MgTiN2 [R-3m]; r2SCAN; theoretical minimum direct band gap: 1.717 eV
Sr2OTe(110) surface [Cmcm], t_film = 4.1 Å; HSE06; theoretical minimum direct band gap: 2.579 eV
BiAlTe3(010) surface [P2_1/m], t_film = 12.4 Å; HISS+SOC; theoretical minimum direct band gap: 1.261 eV
In4S3Se3(100) surface [C2], t_film = 19.6 Å; HSE06; theoretical minimum direct band gap: 1.072 eV